DFT results

a single Cu adatom on Co(0001) with In in a quarter of its top layer by transition-state theory on RPBE (remark: not checked against measurements; the added element's arrangement is assumed) => rate per path of hopping in the easiest direction (25 °C) 19000 s⁻¹, rate per path of hopping in the easiest direction (100 °C) 800000 s⁻¹, rate per path of hopping in the easiest direction (250 °C) 5.7e+07 s⁻¹, rate per path of hopping in the easiest direction (400 °C) 6e+08 s⁻¹
single Mo adatom on Ga-substituted Cu(100) (Ga in 1/4 of the top layer) by transition-state theory on RPBE with r2SCAN+rVV10's prefactor (remark: not checked against measurements; the adatom is metastable, as it's lower once it enters or rearranges the surface; the added element's arrangement is assumed) => rate per path of hopping in the easiest direction (25 °C) 28000 s⁻¹, rate per path of hopping in the easiest direction (100 °C) 1.1e+06 s⁻¹, rate per path of hopping in the easiest direction (250 °C) 7.4e+07 s⁻¹, rate per path of hopping in the easiest direction (400 °C) 7.6e+08 s⁻¹
single Ru adatom on 1 ML pseudomorphic Pt/W(110) by transition-state theory on PBEsol with r2SCAN+rVV10's prefactor (remark: not checked against measurements; the added element's arrangement is assumed) => rate per path of hopping in the easiest direction (25 °C) 32 s⁻¹, rate per path of hopping in the easiest direction (100 °C) 4900 s⁻¹, rate per path of hopping in the easiest direction (250 °C) 1.5e+06 s⁻¹, rate per path of hopping in the easiest direction (400 °C) 3.7e+07 s⁻¹
a single Cu adatom on Mo(110) with Ga in a quarter of its top layer by transition-state theory on PBEsol with r2SCAN+rVV10's prefactor (remark: not checked against measurements; the added element's arrangement is assumed) => rate per path of hopping in the easiest direction (25 °C) 19000 s⁻¹, rate per path of hopping in the easiest direction (100 °C) 700000 s⁻¹, rate per path of hopping in the easiest direction (250 °C) 4.3e+07 s⁻¹, rate per path of hopping in the easiest direction (400 °C) 4.3e+08 s⁻¹
single Au atom adsorbed on clean TiN(111) with Ti as the outermost layer by transition-state theory on RPBE with rev-vdW-DF2's prefactor (remark: the same calculation in r2SCAN+rVV10 missed its lab check on barriers; the program warned about an electronic state; the slab's magnetism may be an artefact; only a scale, as the barrier is under 3 kT) => rate per path of hopping in the easiest direction (250 °C) 9e+10 s⁻¹, rate per path of hopping in the easiest direction (400 °C) 1.6e+11 s⁻¹
single Ru adatom on a pseudomorphic two-layer Au film on Ru(0001) by transition-state theory on RPBE with r2SCAN+rVV10's prefactor (remark: not checked against measurements; the adatom is metastable, as it's lower once it enters or rearranges the surface; the added element's arrangement is assumed) => rate per path of hopping in the easiest direction (25 °C) 0.36 s⁻¹, rate per path of hopping in the easiest direction (100 °C) 130 s⁻¹, rate per path of hopping in the easiest direction (250 °C) 110000 s⁻¹, rate per path of hopping in the easiest direction (400 °C) 4.8e+06 s⁻¹
Cu/Rh(2 ML)/Ir(111) (single adatom, pseudomorphic film) by transition-state theory on RPBE with PBEsol's prefactor (remark: not checked against measurements; the added element's arrangement is assumed; only a scale, as the barrier is under 3 kT) => rate per path of hopping in the easiest direction (250 °C) 2.1e+11 s⁻¹, rate per path of hopping in the easiest direction (400 °C) 3.5e+11 s⁻¹
single Cu adatom on Pb-substituted Ta(110) (Pb in 1/4 of the top layer) by transition-state theory on PBEsol with r2SCAN+rVV10's prefactor (remark: not checked against measurements; the added element's arrangement is assumed) => rate per path of hopping in the easiest direction (25 °C) 0.0048 s⁻¹, rate per path of hopping in the easiest direction (100 °C) 4.5 s⁻¹, rate per path of hopping in the easiest direction (250 °C) 11000 s⁻¹, rate per path of hopping in the easiest direction (400 °C) 800000 s⁻¹
a single Rh adatom on Rh(111) with Mo in a quarter of its top layer by transition-state theory on PBEsol (remark: not checked against measurements; the added element's arrangement is assumed) => rate per path of hopping in the easiest direction (25 °C) 0.013 s⁻¹, rate per path of hopping in the easiest direction (100 °C) 9.5 s⁻¹, rate per path of hopping in the easiest direction (250 °C) 18000 s⁻¹, rate per path of hopping in the easiest direction (400 °C) 1.1e+06 s⁻¹
single Rh adatom on H-terminated Si(111) (one H per surface Si atom) by transition-state theory on r2SCAN+rVV10 (remark: this method missed its lab check on barriers; it lies within the top layers, so is no ordinary adatom; may depend on the cell and k-mesh) => rate per path of hopping in the easiest direction (25 °C) 4.2e-08 s⁻¹, rate per path of hopping in the easiest direction (100 °C) 0.00045 s⁻¹, rate per path of hopping in the easiest direction (250 °C) 18 s⁻¹, rate per path of hopping in the easiest direction (400 °C) 6200 s⁻¹